First-principles data

threefold-coordinated Ga atom with one dangling bond and three As neighbours, near the interface between HfO2 and GaAs(110), 1.0 Å into the GaAs from interface 1, the upper (110) face of GaAs against HfO2, total charge +1, reaction: Ga-H + H on an anion → bare Ga + H2 | r2SCAN + harmonic transition-state theory (remark: one path at one site in one model; the reactants have a lower arrangement; only H's modes are counted; no tunnelling; not checked against measurements) | deuterium kinetic isotope effect (kH/kD) on the forward rate constant at 125 °C 3.6 | deuterium kinetic isotope effect (kH/kD) on the forward rate constant at 400 °C 2.3
undercoordinated Ge atom (three bonds to Si, one dangling bond) near the boundary between SiO2 and the (001) surface of relaxed Si0.75Ge0.25, 0.5 Å into the Si0.75Ge0.25 from interface 2, total charge 0, reaction: Ge• + HF → Ge-F + H | r2SCAN + harmonic transition-state theory (remark: one path at one site in one model; only H's modes are counted; no tunnelling; not checked against measurements) | deuterium kinetic isotope effect (kH/kD) on the forward rate constant at 125 °C 8.0 | deuterium kinetic isotope effect (kH/kD) on the forward rate constant at 400 °C 3.3 | reverse-rate isotope ratio, H over D, at T = 125 °C 1.4 | reverse-rate isotope ratio, H over D, at T = 400 °C 1.4
a Ge dangling bond (backed by two Ge and one O) near the interface of GeO2 on Ge(001), 0.9 Å into the Ge from interface 1, total charge 0, reaction: Ge• + HF → Ge-F + H | r2SCAN + harmonic transition-state theory (remark: one path at one site in one model; a route with other bond changes is lower; an end point may not be fully relaxed; more than one step, with one saddle converged; the path dips below its start; only H's modes are counted, with one too many at the saddle; no tunnelling; not checked against measurements) | deuterium kinetic isotope effect (kH/kD) on the forward rate constant at 125 °C 2.9 | deuterium kinetic isotope effect (kH/kD) on the forward rate constant at 400 °C 1.6
near-interface Si dangling bond with three Si back-bonds at Al2O3/Si(001), 0.5 Å into the Si from interface 2, the lower (001) face of Si against Al2O3, total charge 0, reaction: Si-H + HF → Si-F + H2 | r2SCAN + harmonic transition-state theory (remark: one path at one site in one model; only H's modes are counted; no tunnelling; not checked against measurements) | deuterium kinetic isotope effect (kH/kD) on the forward rate constant at 125 °C 2.5 | deuterium kinetic isotope effect (kH/kD) on the forward rate constant at 400 °C 1.9 | reverse-rate isotope ratio, H over D, at T = 125 °C 1.9 | reverse-rate isotope ratio, H over D, at T = 400 °C 1.8